We ran PBE on a neutral missing S atom in a sheet of SSeW (calculated in a cell of 36 atoms) (remark: doubtful) and found that its electron affinity is 4.48 eV.

We ran HSE06 on a two-dimensional crystal of SSeSi and found that its electron affinity is 2.87 eV.

We ran PBE+D3(BJ) on As2In3P(11-20) (P3m1, no. 156) (film 6.4 angstroms in thickness) and found that its electron affinity is 4.41 eV.

When a (010)-oriented surface of Ta2O5 (tantalum oxide) (Pmmn, no. 59) (film 19.5 angstroms in thickness) is calculated with r²SCAN+rVV10, the electron affinity is 4.43 eV. When Ta2O5 (phase not stated) is measured, the electron affinity is 3.3 eV.

We ran r2SCAN on a (010)-oriented surface of Ga3AlN4 (gallium aluminum nitride) (Cm, no. 8) (film 6.3 angstroms in thickness) and found that its electron affinity is 3.63 eV.

When AlAs2Ga2P(11-20) (P3m1, no. 156) (film 4.0 angstroms in thickness) is calculated with PBEsol, the electron affinity is 3.77 eV.

When a two-dimensional crystal of ZrSn3Se8 (zirconium tin selenide) (P-3m1, no. 164) (2-layer) is calculated with PBE+D3(BJ), the electron affinity is 5.70 eV.

When the (001) surface of orthorhombic BaI2 (Pnma) (21.1 Å film) is calculated with r2SCAN, the electron affinity is 2.08 eV.

We ran PBEsol on a (11-20)-oriented surface of MgHgZnTe3 (magnesium mercury zinc telluride) (P3m1, no. 156) (film 9.0 angstroms in thickness) and found that its electron affinity is 3.89 eV.

We ran PBE0@PBE on a (11-20)-oriented surface of Ga3AlAs4 (gallium aluminum arsenide) (P3m1, no. 156) (film 4.1 angstroms in thickness) and found that its electron affinity is 3.10 eV.

When the (11-20) surface of SnGe (R-3m) (6.6 Å film, hydrogen-capped) is calculated with PBE, the electron affinity is 3.97 eV.

When α-quartz O2Si(0001) (P3221, no. 154) (film 9.1 angstroms in thickness) is calculated with r2SCAN, the electron affinity is 4.29 eV. Experimentally, O2Si (phase not stated) has an electron affinity of 0.9 eV.

When Ge3Si(11-20) (R3m, no. 160) (6.0-Å-thick slab passivated with hydrogen) is calculated with HSE06@PBE, the electron affinity is 3.07 eV.

When a (100)-oriented surface of SnSi2 (tin silicide) (I-4m2, no. 119) (8.2-Å-thick slab passivated with hydrogen) is calculated with PBEsol, the electron affinity is 3.75 eV.

We ran revTPSS on a (110)-oriented surface of YSc2In2N5 (yttrium scandium indium nitride) (I4mm, no. 107) (film 9.4 angstroms in thickness) and found that its electron affinity is 3.37 eV.

We ran HSE06 on Cl substituting for O in a sheet of MgTiO3 (1 in 18) (remark: doubtful) and found that its electron affinity is 1.58 eV.

When the (110) surface of galena (PbS) (Fm-3m) (4.2 Å film) is calculated with PBE, the electron affinity is 3.04 eV. When PbS (Fm-3m) is measured, the electron affinity is 4.6 eV (300 K).

We ran PBE+D3(BJ) on cuprite-type Ag2O(111) (film 8.2 angstroms in thickness) and found that its electron affinity is 4.46 eV.

We ran HSE06@PBE on the (010) surface of monoclinic ZrO2 (P21/c) (7.8 Å film) and found that its electron affinity is 1.30 eV. Measurements on ZrO2 (phase not stated) find an electron affinity of 2.4 eV.

When a (010)-oriented film of CaF2 (calcium fluoride) (~8 Å thick, outermost F replaced by Br) is calculated with PBE0@PBE, the electron affinity is 2.54 eV.

We ran PBE+D3 on 4H-CSi(10-10) (10.7-Å-thick slab passivated with hydrogen) and found that its electron affinity is 2.42 eV.

When wurtzite TeZn(11-20) (P63mc, no. 186) (film 6.4 angstroms in thickness) is calculated with PBEsol, the electron affinity is 3.54 eV. Measurements on TeZn (F-43m) find an electron affinity of 3.5 eV (approximate value).

We ran PBE on R8 Ge(11-20) (R-3, no. 148) (12.3-Å-thick slab passivated with hydrogen) and found that its electron affinity is 3.95 eV.

We ran PBEsol on CuGeN4Sc2(11-20) (P-6m2, no. 187) (film 6.8 angstroms in thickness) and found that its electron affinity is 3.78 eV.